First-principles data

Ge3 La3 Ru2 (C2/m, No. 12)
functional: r2SCAN
ΔE_f: -0.68 eV per atom

Al1 Ni1 Pt1 (P3m1, No. 156)
functional: SevenNet-0 (machine-learned potential)
ΔE_f: -0.39 eV per atom

Au1 Ni5 Pt4 (P4/mmm, No. 123)
functional: r2SCAN
remark: doubtful
ΔE_f: -0.08 eV per atom

Al2 Cu4 Mg1 Mn1 (P4/mmm, No. 123)
functional: r2SCAN
remark: not the ground state
ΔE_f: -0.21 eV per atom